Simulation summary

Crystal; Symmetry; Case; Functional; Remark; Result; measured
Cu2Ge4Sb5As; Cm; -; DFT-HSE06; -; "density of states within about 0.4 eV of the Fermi energy 0.075 states/eV per atom; CuGe2As3–CuGe2Sb3 mixing energy (Imm2 endmembers as reference) -1.693 meV atom⁻¹"; -
SrCdBiF; P4/nmm; ε = +2% along [110], all other strain components zero; DSH; -; calculated Eg^dir 0.992 eV; -
Pb2HfTiO6; Imm2; under 4 GPa; DFT-r2SCAN; -; cell volume per atom 14 Å^3/atom; -
ZrNi6Si4; P-6m2; -; r2SCAN+rVV10; -; cell volume per atom 12 Å^3/atom; -
C40 tantalum digermanide; -; -; PET-OMat-S (machine-learned potential); -; formation energy -0.2 eV/atom; -
HfNb2TiN2; Pm; -; SevenNet-l3i5 (machine-learned potential); -; lowest optical phonon frequency at Γ (imaginary shown as negative) 102.0 cm-1; -
Ti4InGeC2; P-6m2; -; PET-MAD-S 1.6 (machine-learned potential); without LO-TO splitting; ω_max(Γ) 607 cm-1; -
Al2Ag2Se3S; Cm; at 2 GPa; DFT-r2SCAN; -; "cell parameter a 15.09 angstrom; lattice parameter b 3.663 angstrom; cell parameter along the c axis 6.256 angstrom; density 5.586 g/cc; average nearest-neighbor distance ⟨dNN⟩ 2.473 angstrom; average of the 6 shortest interatomic distances from the Al site 2.515 angstrom"; -
rubidium hexafluorotantalate(V); Fm-3m; uniaxial [001] strain of +1%; HISS; -; calculated Eg^dir 9.883 eV; -
silicon monotelluride; F-43m; -; r2SCAN+rVV10; -; cell volume per atom 34 Å^3/atom; -
HgCdSn2Se4; C2/m; -; PET-OMat-S (machine-learned potential); -; cell volume per atom 26 Å^3/atom; -
InB4NAs4; R3m; +2.4% biaxial strain in the (10-10) plane, other dimensions held; DFT (LDA); doubtful: the gap is so narrow that the bands may be crossed or inverted; calculated bandgap energy 0.0 eV; -
WRu3Si4; R3; applied [11-20]–[1-100] shear of +2.25%; DFT-r2SCAN; -; "average nearest-neighbor distance ⟨dNN⟩ 2.390 angstrom; shortest W–neighbor distance in the first coordination shell 2.455 angstrom; first-shell W bond distance (max.) 2.909 angstrom"; -
InScCu2O2Te2; P4mm; -; PET-OMat-S (machine-learned potential); -; cell volume per atom 18 Å^3/atom; -
ZnCd2HgSe4; Pmm2; -; PET-OMAD-S+D3(BJ) (machine-learned potential); -; cell volume per atom 26 Å^3/atom; -
monobromosilane; Cmc2_1; under 1 GPa; PBE0; -; calculated Eg^dir 6.808 eV; -
CdGa2Se3Te; P1; -; PET-OMat-S (machine-learned potential); -; bulk modulus 30 GPa; -
infinite-layer SrCuO2; P4/mmm; +2.25% uniaxial strain along [100], other dimensions held; DFT-PBEsol; -; "density of states within about 0.2 eV of the Fermi energy 0.183 states/eV per atom; mean carrier speed at the Fermi energy 6.631 10⁵ m/s; energy relative to the unstrained structure 5.159 meV atom⁻¹; uniaxial stress (tension positive) 5.460 GPa"; -
spinel cadmium indium oxide; Fd-3m; under biaxial strain of +2% in the (110) plane; DFT-r2SCAN; without LO-TO splitting; ω_max(Γ) 583 cm-1; -
antifluorite Be2Si; -; -; DFT-r2SCAN; -; cell volume per atom 12 Å^3/atom; -
CuSnS3; R-3; -; DFT (LDA); "doubtful: it relaxed to a cell whose proportions differ from the given one's by over 8%; without LO-TO splitting"; ω_max(Γ) 340 cm-1; -
SrTiO3; P21/m; -; DFT-r2SCAN; -; εs 10; SrTiO3 (perovskite, Pm-3m): static permittivity = 300 (298 K)
In2SnS; I-42d; -; OFR2; -; formation energy -0.3 eV/atom; -
BaAs2B2O7; R32; -; DFT-PBEsol; -; me* 0.88 mₑ; -